Relaxed structures from a DFT study of the aqueous oxidation of the Ge-H bond of Ge(SiH3)2F-H (a cluster model of SiGe) by H2O2; 3 further explicit waters

They can include metastable forms and fragments. Learned potentials proposed many of the starting structures.

An intermediate (1 F, 1 Ge, 15 H, 5 O and 2 Si atoms, singlet), relaxed in B3LYP-D4 in a continuum of water:
24
pbc="F F F"
F 2.43 0.047 3.066
Ge 1.063 -0.106 1.694
Si 2.08 -2.022 0.676
Si 1.422 2.104 0.846
H -0.057 -0.314 2.735
O -0.269 -0.366 -1.023
O -0.67 -0.298 0.376
O -2.489 1.724 0.451
O -1.156 -2.584 -1.853
O -1.457 1.583 -2.031
H 2.931 -2.736 1.664
H 1.062 -2.972 0.156
H 2.946 -1.604 -0.459
H 2.747 2.63 1.267
H 1.361 2.12 -0.638
H 0.369 3.02 1.361
H -0.768 0.437 -1.517
H -1.837 0.981 0.551
H -2.105 -2.693 -1.674
H -2.139 2.444 0.999
H -0.656 -1.267 -1.37
H -0.72 -3.29 -1.347
H -2.11 1.326 -2.702
H -1.978 1.836 -1.224
